DFT results

r2SCAN+rVV10 predicts that monoclinic RbGeSbTe₃ (P2₁/m, monoclinic) has an energy separation between the two highest valence bands of 0.22 eV.
r2SCAN+rVV10 gives triclinic C₁₀H₁₀Br₈N₂Sn (P-1, triclinic) an energy separation between the two highest valence bands of 0.02 eV.